First-principles data

Mo(N(CH3)2)4 + 6 SiH2I2 → MoSi2 + 4 SiHI3 + 4 CH3NCH2 + 6 H2, with MoSi2 as the solid and all other species gaseous was studied in rev-vdW-DF2 (remark: this method missed its lab check, putting depositions too far uphill), where its ΔE_rxn (electronic) equals 1.36 eV, its thermodynamic driving force as ΔG of reaction at 200 °C, each gas at 1 bar equals -3.58 eV, its thermodynamic driving force as ΔG of reaction at 300 °C, each gas at 1 bar equals -4.44 eV and its thermodynamic driving force as ΔG of reaction at 400 °C, each gas at 1 bar equals -5.32 eV. Within rev-vdW-DF2, the reaction 2 NiCp(NO)(g) + 5/2 [AlH(CH3)2]2(g) → Ni2Al3(s) + 2 AlCp(g) + 2 CO(g) + 3/2 H2(g) + N2(g) + 8 CH4(g) (remark: this method missed its lab check, putting depositions too far uphill) is found to have a ΔE_rxn (electronic) of -5.96 eV, a thermodynamic driving force as ΔG of reaction at 200 °C, each gas at 1 bar of -11.63 eV, a thermodynamic driving force as ΔG of reaction at 300 °C, each gas at 1 bar of -12.77 eV and a thermodynamic driving force as ΔG of reaction at 400 °C, each gas at 1 bar of -13.88 eV. the reaction 1/2 [Al(N(CH3)2)3]2(g) + 1/2 [Cu(Me-amd)]2(g) → Cu(s) + Al(N(CH3)2)2(Me-amd)(g) + CH3NCH2(g) + 1/2 H2(g) (Me-amd: N,N'-dimethylacetamidinate) was studied in RPBE//rev-vdW-DF2 (remark: this method missed its lab check, putting depositions too far uphill), where its ΔE_rxn (electronic) equals 0.00 eV, its thermodynamic driving force as ΔG of reaction at 200 °C, each gas at 1 bar equals -1.55 eV, its thermodynamic driving force as ΔG of reaction at 300 °C, each gas at 1 bar equals -1.83 eV and its thermodynamic driving force as ΔG of reaction at 400 °C, each gas at 1 bar equals -2.11 eV. Within RPBE//rev-vdW-DF2, the reaction HfF4(g) + 3/2 (CH3)3CNH2(g) → HfN(s) + CH3C(CH2)CH3(g) + 1/2 CH3C(CH3)NH(g) + 1/4 C2H4(g) + 4 HF(g) (remark: this method missed its lab check, putting depositions too far uphill) is found to have a ΔE_rxn (electronic) of 5.37 eV, a thermodynamic driving force as ΔG of reaction at 200 °C, each gas at 1 bar of 2.97 eV, a thermodynamic driving force as ΔG of reaction at 300 °C, each gas at 1 bar of 2.52 eV and a thermodynamic driving force as ΔG of reaction at 400 °C, each gas at 1 bar of 2.08 eV. the reaction 3 MoO2Br2(g) + 8 NH3(g) → MoN(s) + 2 MoOBr3(g) + 8 H2(g) + 7/2 N2(g) + 4 H2O(g) was studied in rev-vdW-DF2 (remark: this method missed its lab check, putting depositions too far uphill), where its ΔE_rxn (electronic) equals 6.12 eV, its thermodynamic driving force as ΔG of reaction at 200 °C, each gas at 1 bar equals 0.58 eV, its thermodynamic driving force as ΔG of reaction at 300 °C, each gas at 1 bar equals -0.22 eV and its thermodynamic driving force as ΔG of reaction at 400 °C, each gas at 1 bar equals -1.04 eV. Within optB88-vdW//rev-vdW-DF2, the net deposition reaction 5Mo(CO)6(g) + 6SiH2I2(g) = Mo5Si3(s) + 3SiI4(g) + 30CO(g) + 6H2(g) (remark: this method missed its lab check, putting depositions too far uphill) is found to have a ΔE_rxn (electronic) of 22.30 eV, a thermodynamic driving force as ΔG of reaction at 200 °C, each gas at 1 bar of 2.47 eV, a thermodynamic driving force as ΔG of reaction at 300 °C, each gas at 1 bar of -1.29 eV and a thermodynamic driving force as ΔG of reaction at 400 °C, each gas at 1 bar of -4.99 eV. Within optB88-vdW//rev-vdW-DF2, the reaction Co(iPr-amd)2(g) + 2/3 Si3H8(g) → CoSi2(s) + 2 CH3CH(CH3)NCCH2(g) + 2 CH3CN(g) + C2H4(g) + 17/3 H2(g) (iPr-amd: N,N'-diisopropylacetamidinate) (remark: this method missed its lab check, putting depositions too far uphill) is found to have a ΔE_rxn (electronic) of 4.59 eV, a thermodynamic driving force as ΔG of reaction at 200 °C, each gas at 1 bar of -2.73 eV, a thermodynamic driving force as ΔG of reaction at 300 °C, each gas at 1 bar of -4.02 eV and a thermodynamic driving force as ΔG of reaction at 400 °C, each gas at 1 bar of -5.30 eV. Within optB88-vdW//rev-vdW-DF2, the reaction Rh(hfac)(CO)2(g) + 3/8 Al(CH3)3(g) → Rh(s) + 3/8 Al(hfac)(CH3)2(g) + 1/2 Hhfac(g) + 3/8 CH2CF2(g) + 9/4 CO(g) (Hhfac: hexafluoroacetylacetone (enol), hfac: hexafluoroacetylacetonate) (remark: this method missed its lab check, putting depositions too far uphill) is found to have a ΔE_rxn (electronic) of 1.06 eV, a thermodynamic driving force as ΔG of reaction at 200 °C, each gas at 1 bar of -0.56 eV, a thermodynamic driving force as ΔG of reaction at 300 °C, each gas at 1 bar of -0.87 eV and a thermodynamic driving force as ΔG of reaction at 400 °C, each gas at 1 bar of -1.17 eV.